Simulation summary

Within DD-PBE0 on HSE06 geometries, the magnesium–magnesium complex (Mg_Si–Mg_Si) in 4H-carborundum [P6_3mc] (4H polytype, charge 0, spin 2, on the hexagonal site of Si and the quasi-cubic site of Si, about C1 symmetry, nucleus: Mg with 4 C at 2.06 to 2.13 Å, part of the defect, 2.06 Å from the atom with the most spin) (remark: a state with opposed spins is lower; the ground state is unsure; the isotropic part lacks core polarization) is found to have a ²⁵Mg Fermi contact term a_iso of 4.38 MHz and an anisotropic ²⁵Mg hyperfine coupling constant b (A∥ = a + 2b) of 0.59 MHz.
Within HSE06, Mg on B's site next to Mg on B's site in h-BN [P63/mmc] (at the measured lattice, charge -1, spin 1/2, about C1 symmetry, nucleus: Mg with 4 N at 1.92 to 2.27 Å, part of the defect, 1.92 Å from the atom with the most spin) (remark: this charge is never the stable one; the isotropic part lacks core polarization) is found to have a ²⁵Mg Fermi contact term a_iso of 1.82 MHz and an anisotropic ²⁵Mg hyperfine coupling constant b (A∥ = a + 2b) of -1.62 MHz.
Mg on Ga's site next to Zn on Ga's site in wurtzite GaN [P63mc] (charge 0, spin 1, about Cs symmetry, nucleus: Mg with 4 N at 2.02 to 2.09 Å, part of the defect, 2.09 Å from the atom with the most spin) was studied in PBEsol on HSE06 geometries (remark: probably depends on the cell's size; not a gapped ground state in this method; the isotropic part lacks core polarization), where its ²⁵Mg Fermi contact term a_iso equals 1.57 MHz and its anisotropic ²⁵Mg hyperfine coupling constant b (A∥ = a + 2b) equals -0.38 MHz.
Within r²SCAN on HSE06 geometries, Li on Zn's site next to Mg on Zn's site in InGaZnO4 [P2/m] (Ga and Zn ordered in rows, charge +1, spin 1, about Cs symmetry, nucleus: Mg with 5 O at 1.97 to 2.17 Å, part of the defect, 4.11 Å from the atom with the most spin) (remark: the isotropic part lacks core polarization) is found to have a ²⁵Mg Fermi contact term a_iso of 0.12 MHz and an anisotropic ²⁵Mg hyperfine coupling constant b (A∥ = a + 2b) of -0.05 MHz.
The magnesium–vacancy complex (Mg_Al–V_Al) in theta-aluminum(III) oxide [C2/m] (charge -1, spin 3/2, on the Al site with 4 O at a mean 1.77 Å and the Al site with 6 O at a mean 1.93 Å, about Cs symmetry, nucleus: Mg with 6 O at 1.99 to 2.15 Å, part of the defect, 3.56 Å from the atom with the most spin) was studied in DD-PBE0 on HSE06 geometries (remark: the ground state is unsure; the isotropic part lacks core polarization), where its ²⁵Mg Fermi contact term a_iso equals 0.28 MHz and its anisotropic ²⁵Mg hyperfine coupling constant b (A∥ = a + 2b) equals -0.06 MHz.
The gallium–vacancy complex (Ga_Mg–V_Mg) in magnesium monoxide (charge +1, spin 1, about C2v symmetry, nucleus: Mg with 6 O at 2.04 to 2.15 Å, 2.15 Å from the atom with the most spin, mean of 4 alike) was studied in r²SCAN on HSE06 geometries (remark: the isotropic part lacks core polarization), where its ²⁵Mg Fermi contact term a_iso equals 1.20 MHz and its anisotropic ²⁵Mg hyperfine coupling constant b (A∥ = a + 2b) equals -0.06 MHz.
The magnesium–magnesium complex (Mg_Ga–Mg_Ga) in β-gallium sesquioxide (charge 0, spin 1, on the Ga site with 4 O at a mean 1.84 Å and the Ga site with 6 O at a mean 2.00 Å, about C1 symmetry, nucleus: Mg with 4 O at 1.87 to 1.99 Å, part of the defect, 1.97 Å from the atom with the most spin) was studied in HSE06 (remark: the isotropic part lacks core polarization), where its ²⁵Mg Fermi contact term a_iso equals 2.99 MHz and its anisotropic ²⁵Mg hyperfine coupling constant b (A∥ = a + 2b) equals 0.12 MHz.
The magnesium–copper complex (Mg_Hf–Cu_i) in monoclinic hafnium(IV) oxide (charge 0, spin 1/2, about C1 symmetry, nucleus: Mg with 6 O at 2.01 to 2.33 Å and 1 Cu at 2.46 Å, part of the defect, 2.46 Å from the atom with the most spin) was studied in r²SCAN on HSE06 geometries (remark: the isotropic part lacks core polarization), where its ²⁵Mg Fermi contact term a_iso equals 0.86 MHz and its anisotropic ²⁵Mg hyperfine coupling constant b (A∥ = a + 2b) equals -0.16 MHz.